Simulation summary

PBEsol run on KAgAlF5 (#47), sheared by +2.25% between the [001] and [100] axes finished: mean distance to the nearest neighbour = 2.032 Å, shortest distance from K to its first shell of neighbours = 2.766 Å, longest distance from K to its first shell of neighbours = 2.982 Å